Q: What does MACE-MPA-0+D3(BJ) (machine-learned potential) give for a 2D sheet of ZrHfSe₄ (uniaxially strained in-plane by -1.2%, normal to a shortest lattice vector)?
A: The energy relative to the unstrained cell is 1.242 meV/atom and the uniaxial stress, positive in tension is -0.813 N/m.